Computed values

Compound & Space group & Case & Theory & Result \\
\hline
GeS2 & Ibam & +1.2% biaxial strain parallel to (001) & r2SCAN+D3(BJ) & electron band mass 0.67 m₀ \\
ordered ZnS0.2Se0.6Te0.2 & Imm2 & -1.5% biaxial strain parallel to (001) & Stillinger-Weber (force field) & volume 23.2 Å^3/atom \\